Q: What does rev-vdW-DF2 give for SiF2I2(ads) → SiF2I(ads) + I(ads) on Si-terminated CoSi2(111)?
A: The TS Si···I distance (bond cleavage) is 2.67 Å, the ν‡ (magnitude of the imaginary frequency, fixed slab) is 67 1/cm, the net Bader charge on the adsorbate in the activated complex is -0.06 e and the ZPE correction to the forward barrier is -0.02 eV.

Task: estimate the rev-vdW-DF2 result for I scission step SiI3OC(CH3)(CHC(CH3)(O))* → SiI2OC(CH3)(CHC(CH3)(O))* + I* on the Co/Si termination of CoSi(100).
Answer: TS Si···I distance (bond cleavage) 2.85 Å, ν‡ (magnitude of the imaginary frequency, fixed slab) 43 1/cm, net Bader charge on the adsorbate in the activated complex -0.99 e and ZPE correction to the forward barrier 0.01 eV